PBEsol run on Be3ZnO4 (space group #38), +0.75% uniaxial strain along [010] finished: average electron effective mass = 0.45 m₀
rVV10 run on ordered W0.25Mo0.75Te2 (space group #44), +1.5% uniaxial strain along [001] (remark: doubtful) finished: average electron effective mass = 0.56 m₀
r2SCAN run on Mg6ZnO7 (space group #166), +2% uniaxial strain along [11-20] finished: average electron effective mass = 0.47 m₀
PBEsol run on InAl2N3 (space group Cmc21), +0.75% uniaxial strain along [001] finished: average electron effective mass = 0.23 m₀
PBEsol run on Ta3VO10 (space group Pm), -3% biaxial strain in the (001) plane finished: average electron effective mass = 3.19 m₀
r2SCAN run on Cs2Sn2BrCl5 (space group #139) finished: average electron effective mass = 0.16 m₀
PBEsol run on Sn3Ge5S4Se4, two-dimensional (2D) nanosheet, +2% biaxial strain in its plane finished: average electron effective mass = 0.20 m₀
PBEsol run on ZrSnS4, two-dimensional (2D) nanosheet (remark: doubtful: the gap is so narrow that the bands may be inverted) finished: average electron effective mass = 0.37 m₀
r2SCAN run on rhombohedral KNbO3 (space group #160) finished: average electron effective mass = 0.92 m₀
PBEsol run on 21R-SiC (space group R3m), +4.5% uniaxial strain along [1-100], other dimensions held finished: average electron effective mass = 0.40 m₀ [lab value: unstrained SiC (α, wurtzite, P63mc): electron mass 0.6 m_e]
LDA run on ScAlO3 (space group Pm-3m) finished: average electron effective mass = 0.59 m₀
PBE run on ordered Mg0.25Zn0.75O (space group #6) finished: average electron effective mass = 0.21 m₀